DFT results

1. In₄NPAs₂ [P1]: DFT (PBE) E_form -0.04 eV atom⁻¹
2. HfPtS4 [P2/m]: DFT (r2SCAN) (remark: doubtful: it includes the strain energy of another functional's geometry) E_form -1.05 eV atom⁻¹